First-principles data

In experiments on Si3N4 (hexagonal), the cohesive energy is 5.93 eV per atom (atomization energy from thermochemical data at 298 K). Calculations on beta-Si3N4 in P63/m with diffusion Monte Carlo on cohesion (with LDA's fixed nodes) yield a cohesive energy by diffusion Monte Carlo of 6.09 eV per atom.
Calculations on GaGeMn₂Sr in I4mm with r2SCAN meta-GGA yield a volume of 20.6 Å³ per atom.
Calculations on Mo₂N₄Zn₃ in P3m1 with r2SCAN meta-GGA yield a volume of 11.0 Å³ per atom.
Calculations on BBiCrPTe₆ in P2₁ with r2SCAN+rVV10 (remark: the magnetic order is undecided) yield a largest atomic moment of 3.35 μB, a magnetisation of 0.14 T, a size of the spin polarisation at Fermi level of 45 % and a lead of parallel spins over the best other order of 0.0 meV per magnetic atom.
With r2SCAN meta-GGA, we obtain for GeH₃N₂O₃Rb₅ in P1̄ (gap: HSE06, wavelength: 589, thickness: 500) a theoretical Kane energy of the transition across the least direct gap of 0.00 eV.
Calculations on Ge₃Se₇ in P1̄ with r2SCAN+rVV10 yield a net moment of 0.00 μB per atom.
Calculations on MoCoPd3P5 in P21 with r2SCAN+rVV10 yield an energy of formation of -0.46 eV per atom.
Calculations on Bi₂IrTe₅ in C2/m with r2SCAN+rVV10 yield a net moment of 0.00 μB per atom.
Calculations on NbNiO₅Y in Pc with r2SCAN+U yield a theoretical least direct gap of 1.65 eV.
With r2SCAN meta-GGA, we obtain for Fe5ZnAl9 in I4 a bulk modulus of 120 GPa.
Calculations on LaNb₈O₁₄ in Pbam with r2SCAN meta-GGA yield a volume of 12.3 Å³ per atom.
With r2SCAN+rVV10, we obtain for SbSiTe4 in P-3 a density of 5.63 g/cm³, an energy above competing phases of 22 meV/atom, a cohesive energy of 3.03 eV/atom and a states at Fermi level of 0.08 per eV per atom.